Simulation summary

| formula | symmetry | system | functional | distance from the Cd atom to its nearest neighbour, As (charge -1) [Å] | displacement of the Cd atom from the lattice site (charge -1) [Å] |
|---|---|---|---|---|---|
| zinc-blende GaAs | F-43m | Cd on Ga's site | DFT-r2SCAN | 2.56 | 0.03 |